Within r²SCAN, CsSrRuIr3Si2As2 (space group Pmm2, no. 25) is found to have a G of 48 GPa and a Young's modulus of 117 GPa.
Mg8Al11Sn8As27 (space group I-4, no. 82) was studied in r²SCAN+rVV10, where its G equals 30 GPa and its Young's modulus equals 77 GPa.
KNa2Ba2H5Br2 (space group I4/mmm) was studied in r²SCAN, where its G equals 15 GPa and its Young's modulus equals 38 GPa.
LiTi2N3 (space group Immm, no. 71) was studied in PBEsol, where its G equals 159 GPa and its Young's modulus equals 385 GPa.
Within r²SCAN, TiCu2Si2 (space group I4/mmm, no. 139) is found to have a G of 58 GPa and a Young's modulus of 154 GPa.
Ta4MoFe (space group P4/mmm, no. 123) was studied in r²SCAN, where its G equals 85 GPa and its Young's modulus equals 225 GPa.
Within r²SCAN+rVV10, InAl2As3 (space group Cc, no. 9) is found to have a G of 39 GPa and a Young's modulus of 98 GPa.
WNiB (space group P-62m, no. 189) was studied in r²SCAN, where its G equals 176 GPa and its Young's modulus equals 449 GPa.
BiScO4 (space group P2/c, no. 13) was studied in r²SCAN, where its G equals 37 GPa and its Young's modulus equals 102 GPa.
Within r²SCAN, ZnAl2TiN4 (space group Pc, no. 7) is found to have a G of 91 GPa and a Young's modulus of 236 GPa.
Within PBEsol, VPt4 (space group I4/m, no. 87) is found to have a G of 110 GPa and a Young's modulus of 293 GPa.
GeSb2S4 (space group R-3m, no. 166) was studied in r²SCAN+rVV10, where its G equals 26 GPa and its Young's modulus equals 65 GPa.